First-principles data

| Compound | System | Theory | Remark | Core-level C 1s binding-energy shift (relative to C bonded to 2 H, N and C in gaseous Hf(NEt2)4) [eV] |
|---|---|---|---|---|
| α-cristobalite SiO₂(101) with 4.9 Q³ silanols/nm² | C atom (in C16H41HfN4; bonded to 2 H, N and C; one of 8 alike) of reacted Hf(NEt2)4 (turned into C16H41HfN4 (with H from the slab, on O)), surface coverage 0.61 nm⁻² | HSE06 ΔSCF on r2SCAN+rVV10 geometries | not checked against measurements; other products may be lower | -0.20 |